Q: What does DFT-HSE06 give for interstitial Cu in monoclinic HfO2 (P21/c) (in its lowest form at each charge) (remark: not checked against measurements)?
A: The lowest principal value of the force dipole tensor at defect charge q = +1, Fermi level at the top of the valence band (positive when it dilates the crystal) is 3.9 eV, the intermediate principal component of the defect elastic dipole in charge state +1, Fermi energy at the valence-band maximum, positive for a defect that expands the host is 8.1 eV and the most positive principal value of the elastic dipole tensor for charge state +1, Fermi level pinned at the VBM (positive for an expansive defect) is 12.9 eV.

Task: estimate the HSE06 + transition-state theory with a kT/h prefactor result for a regular Al-O bond near the interface of amorphous Al2O3 on amorphous InGaZnO4 (0.3 Å into the amorphous InGaZnO4 from interface 1, total charge 0, reaction: among the atoms of Al-O + HF, a step that breaks In-O, In-O, In-O, In-O, In-O, O-Al and O-H and forms In-F, In-O, In-O, In-O, In-O, O-Al and O-H) (remark: one path at one site in one model; a more direct path may be much lower; may include a change elsewhere in the stack; not checked against measurements).
Answer: decadic logarithm of the forward rate constant in 1/s, corrected for zero-point energy, at 125 °C -9.0, decadic logarithm of the forward rate constant in 1/s, corrected for zero-point energy, at 400 °C 0.2, zero-point-corrected log10 of the reverse reaction rate in s⁻¹ at 125 °C -7.4 and zero-point-corrected log10 of the reverse reaction rate in s⁻¹ at 400 °C 1.2